Simulation summary

## hexagonal Sr₃Sb₂O₃ (P6₃, hexagonal)
r2SCAN with spin-orbit coupling results
r2SCAN spin splitting at the valence band maximum: 180 meV
r2SCAN spin splitting at the conduction band minimum: 92 meV
α_R (CBM, r2SCAN): 0.67 eV Å
fraction of the CBM spin texture along a single axis (r2SCAN): 100 %
overall weight of one spin axis in the CB-edge spin texture with the r2SCAN meta-GGA: 95 %

## monoclinic SrCa₄O₅ (C2/m, monoclinic)
DFT (r2SCAN) results
net magnetization: 0.00 Bohr magnetons per atom

## Mg2Ga (I4/mcm)
DFT (r2SCAN) results
formation enthalpy: -0.12 eV/atom
experimental value: Mg2Ga (P-62c): formation enthalpy -35.1 kJ/mol (referred to solid Mg and solid Ga)

## MgZnO2 (R-3m)
DFT (r2SCAN) results
net magnetization: 0.00 Bohr magnetons per atom

## c-GaN with 10^16.5 cm⁻³ of Mg incorporated during growth (1400 °C, anion share 1, 10^0 bar hydrogen) and a subsequent anneal at 800 °C
Our DFT code (r2SCAN) results
remark: hydrogen from H2 or its compound with the anion, whichever gives it the lower chemical potential
electronic chemical potential μ_e at T = 300 K: 0.211 eV
acceptor level above the valence band maximum: 0.127 eV

## Si: the Si(001) surface with 1 Cl, 1 P and 4 H added, structure 3035fd
Our DFT code (PBEsol) results
energy relative to the initial configuration: -4.56 eV

## BaMgSiO4 (P63)
DFT (r2SCAN) results
theoretical E_g (direct): 4.68 eV

## orthorhombic rhodium monoboride (Cmcm, orthorhombic)
DFT (r2SCAN) results
theoretical VBM–CBM gap: 0.00 eV

## tetragonal tin tetrafluoride (I4/mmm, tetragonal)
hybrid DFT (HSE06) results
theoretical VBM–CBM gap: 5.42 eV

## TiN/HfO₂ (2.1 nm)/SiO₂ (0.5 nm) gate stack with 2 N in the oxygen plane, 4 Hf in the contact plane and 2 vacancies in the second plane
PBEsol interface line-up with HSE06 oxide band edges results
effective metal work function: 4.02 eV

## tetragonal Na₂ScBr₄F (I4/m, tetragonal)
r2SCAN+rVV10 results
net magnetization: 0.00 Bohr magnetons per atom

## Cr(III)-doped Cs₂KAlBr₆ pressurized to 1 GPa
Our DFT code and PySCF (periodic CASCI) results
²E level: 1.648 eV
Stokes shift energy of the ⁴T_2 level: 0.272 eV
emission photon energy: 1.065 eV